Computed values

- TaPt2SSe5 in P3m1: LDA near-Fermi-level density of states (DOS, window half-width ≈ 0.4 eV) 0.288 states/eV per atom
- V3GaC2 in P63/mmc: BEEF-vdW near-Fermi-level density of states (DOS, window half-width ≈ 0.4 eV) 0.566 states/eV per atom
- W2B in I4/mcm, Fe substituting for W, 25% Fe: PBEsol+SOC near-Fermi-level density of states (DOS, window half-width ≈ 0.4 eV) 0.621 states/eV per atom, M_tot per cell 0.914 Bohr magnetons, largest single-site spin moment (m_max) 0.992 Bohr magnetons, largest orbital moment magnitude on any atom 0.129 Bohr magnetons
- ZnPdCoO4 in Imma: SOGGA near-Fermi-level density of states (DOS, window half-width ≈ 0.4 eV) 0.401 states/eV per atom